Computed values

compound & space group & system & theory & remark & result \\
\hline
glassy TiSi2O6 & - & reaction Ti-O + NH3 → Ti-NH2 + H-O of one molecule with one Ti-O bond, at one 1.79 Å bond picked as typical, with the attacked Ti bonded to 4 O, and the leaving O to 1 Si and 1 Ti at an angle of 129° to the bond, with the molecule beside it, before it reacts & r²SCAN+rVV10 & a learned potential made the glass; other bonds change too & q_Bader(attacked Ti) 2.31 e; Bader charge on the leaving O atom -1.39 e; Bader charge of the nitrogen from the molecule -1.25 e; Bader effective charge of the H atom that undergoes transfer 0.44 e \\
SnO2(110) (rutile, initially clean) + 7.0 HF(ads) per nm² & - & A = 1.29 nm² per surface cell & r²SCAN+rVV10 & from a provisional projection; sensitive to the slab's thickness & ⟨ICOHP⟩ of F–Sn bonds, added F bound to 1 Sn -5.12 eV; ICOBI-derived mean bond order of F–Sn bonds formed by added F having 1 Sn in the first coordination shell 0.48 \\
clean Ru(0001) & - & band of the antisymmetric deformation of CH3 bonded to N (the lower in wavenumber of 2 such; 2 modes per cell) at the reacting site before the step SiMe3* → SiMe2* + Me* (earlier: SiMe3(NMe2) dissociates at its bond to NMe2), A_cell = 1.0 nm² & r²SCAN+rVV10 & such values missed their lab check in r2SCAN+rVV10 & ν̃_harm of the band's lowest-wavenumber component 1362 cm⁻¹; harmonic frequency ω of the band's highest-frequency mode 1381 cm⁻¹ \\
α-cristobalite SiO2(101) slab with 4.9 single Si–OH groups per square nanometer of surface & - & reaction O-AlMe(OiPr)* + N2O → O-Al(OMe)(OiPr)* + N2 (oxidant's insertion; following O-H* + AlMe2(OiPr) → O-AlMe(OiPr)* + CH4; the grafted Al is bonded to one O and one OH of the surface), lateral cell size 1.63 nm² & HSE06-D3(BJ)//r²SCAN+rVV10 & - & theoretical pre-reaction bandgap of the thin slab with surface states included 6.22 eV; energy of the slab's highest occupied state with respect to vacuum prior to reaction -7.50 eV; E_LUMO of the slab vs. vacuum (before the step) -1.28 eV; theoretical thin-slab band gap including surface states at the transition state 3.73 eV; theoretical post-reaction bandgap of the thin slab with surface states included and any volatile product desorbed 5.99 eV; E_HOMO (slab, vs. vacuum, after reaction, any gas product removed) -7.32 eV \\
gas-phase protolysis Hf(N(CH3)2)4 + (CH3)3CNH2 → Hf((CH3)3CNH)(N(CH3)2)3 + HN(CH3)2 & - & - & r²SCAN-D4//ωB97X-D3(BJ) & the same calculation in ωB97M-V missed its lab check on activation energies; the saddle lies below the separated products & 298 K activation enthalpy for the singlet channel measured from the separated-reactant asymptote -3.1 kJ/mol \\
indium zinc oxide (amorphous, 1 In per 5 Zn) & - & O atom (bonded to 4 Zn; 3.48 Å from the defect) at an O vacancy (charge 0; the missing O was bonded to 4 Zn; nearest metals Zn at 1.6 Å, Zn at 1.8 Å, Zn at 1.8 Å, Zn at 2.2 Å and Zn at 2.7 Å) & r2SCAN & not checked against measurements; a learned potential made the glass; it may ionize in a larger cell; with the core hole its sign may differ & initial-state O 1s binding energy relative to the average for oxygen in the defect-free film 0.07 eV; initial-state chemical shift of the O 1s XPS binding energy from the same atom's defect-free value -0.01 eV \\
non-crystalline In2O3 & - & O atom (bonded to 4 In at 2.13 to 2.23 Å), defect-free, melt-quenched sample 6 & HSE06 on r²SCAN geometries & such values missed their lab check; a learned potential made the glass & C_Q (e²qQ/h) of ¹⁷O -2.09 MHz \\
Zr(NMe2)4 adsorbed on hydroxylated wurtzite ZnO(0001), with 5.6 bridging OH per nm² & - & associative (non-dissociative) adsorption at 0.92 nm⁻² & r²SCAN+rVV10 & the slab has an unscreened polarization field; a bond of the surface opens & surface deformation energy 2.14 eV; E_def(adsorbate) 2.15 eV; E_int between the deformed adsorbate and surface -7.62 eV; Ec^nl contribution to E_ads -1.05 eV \\
single Fe adatom at a close-packed step of fcc Co(100) & - & - & transition-state theory on RPBE & the same calculation in r2SCAN+rVV10 missed its lab check on barriers & per-path rate constant for hopping along the foot of the step at 25 °C 3.6e+07 s⁻¹; per-path rate constant for hopping along the foot of the step at 100 °C 3.5e+08 s⁻¹; per-path rate constant for hopping along the foot of the step at 250 °C 4.8e+09 s⁻¹; per-path rate constant for hopping along the foot of the step at 400 °C 2e+10 s⁻¹ \\
N on Si's site with added H near the interface of SiO2 on Si(001) (model 2) & - & 3.1 Å into the Si from interface 1 & HSE06 & one site in one model; shallow levels aren't counted & thermodynamically stable charge state across the entire band gap of Si 0.00 e \\
amorphous HfO2/amorphous InGaZn4O7 heterostructure & - & O atom (bonded to 1 H at 0.99 Å and 3 Hf at 2.14 to 2.40 Å; bonded to the added H; 2.6 Å into the amorphous HfO2 from the interface) at interstitial H (charge +1; 1.8 Å into the amorphous HfO2 from the interface) in a stack & HSE06 ΔSCF & atoms' shifts narrowly missed their lab check; one small model of the interface & oxygen 1s binding energy minus its average over the interior of the amorphous HfO2 lacking the defect 1.86 eV \\
3C-SiC & F-43m & B on C's site next to interstitial H, 3C polytype, charge 0, C2v symmetry, local vibrational mode: the highest of 3, mainly a stretch of B-H & HSE06 at r²SCAN's lattice & - & wave number within the harmonic approximation 2594 cm⁻¹ \\
HfO2 in the tetragonal P42/nmc structure with Y replacing 6.25% of the cations, charge-balanced by vacancies on 1.56% of the O sites & - & in-plane lattice fixed to the polar phase's (111) plane at +3% biaxial strain, most stable orientation of this phase, one Hf30Y2O63 special quasirandom structure & r2SCAN & the same calculation in r2SCAN+rVV10 missed its lab check; the tetragonal cell is distorted, and is tetragonal only on average & energy difference from the polar Pca2_1 film, E − E_film(Pca2_1) -4.7 meV per formula unit \\
Ir(CH2CHCH2)3* → Ir(CH2CHCH2)2* + CH2CHCH2* on CH3C-precovered Ir(111) (3.7 CH3C/nm²) & - & lateral cell area: 1.61 nm² & RPBE//rev-vdW-DF2 & the reactant is unbound in this method, so this means little & activation energy from the adsorbed reactant 1.38 eV \\
zirconium(IV) carbide & No. 225 & Ir diffusion by exchange with a vacancy, substituting for Zr, as a complex with a vacant Zr site & PBEsol on r²SCAN geometries & the same calculation in r2SCAN missed its lab check; a lower path may be missing & activation energy of diffusion at a fixed vacancy concentration 3.08 eV \\
cubic yttrium sesquioxide & - & Y vacancy neighboring a substitutional N impurity at the O site, charge -1, spin 1/2, on the Y site with 6 O at a mean 2.28 Å, about C1 symmetry, nucleus: Y with 5 O at 2.21 to 2.34 Å and 1 N at 2.55 Å, 2.55 Å from the atom with the most spin & r²SCAN on HSE06 geometries & this charge is never the stable one & spin density integrated over the atom's Voronoi cell 0.000 electrons \\